Au1 Cr1 Ge1 Se3 in Cmcm, No. 63 | DFT (r2SCAN) | closest Au–Se contact distance 2.46 Å | closest Cr–Se contact distance 2.55 Å | closest Ge–Se contact distance 2.62 Å
Cu5 Mn2 O18 P4 in C2, No. 5 | r²SCAN+U | closest P–O contact distance 1.51 Å | closest Mn–O contact distance 1.86 Å | closest Cu–O contact distance 1.88 Å
Mg1 S8 Ti4 in R-3m, No. 166 | DFT (r2SCAN) | closest Ti–S contact distance 2.42 Å | closest Mg–S contact distance 2.57 Å
Al1 Pd1 Yb1 in Pnma, No. 62 | DFT (r2SCAN) | closest Pd–Al contact distance 2.57 Å | closest Yb–Pd contact distance 2.92 Å
C3H12BN in P2_1/c, No. 14 | r²SCAN+rVV10 | closest H–N contact distance 1.02 Å | closest C–H contact distance 1.09 Å | closest H–B contact distance 1.21 Å
Mg1 Pt1 Y1 in P-62m, No. 189 | DFT (r2SCAN) | closest Mg–Pt contact distance 2.72 Å | closest Y–Pt contact distance 3.01 Å
Ba2 Si1 Zn2 in C2/m, No. 12 | DFT (r2SCAN) | closest Zn–Si contact distance 2.50 Å | closest Ba–Zn contact distance 3.42 Å
KVCl4 in I41/amd | r²SCAN+U+rVV10 | closest V–Cl contact distance 2.23 Å | closest K–Cl contact distance 3.13 Å